crystal, space group, system, method, result
thortveitite-type magnesium diarsenate, -, -, TPSS, theoretical E_gap 3.66 eV
ordered Mg₀.₂₅Cd₀.₇₅Se₀.₇₅Te₀.₂₅, "Pmm2, orthorhombic", "(001) biaxial strain, ε = -1%", SOGGA, mean density of states in a window of roughly ±0.2 eV centred on E_F 0.191 states/eV per atom; energy difference ΔE with respect to the unstrained lattice 1.830 meV atom⁻¹; mean in-plane stress σ_∥ (positive = tensile) -1.178 GPa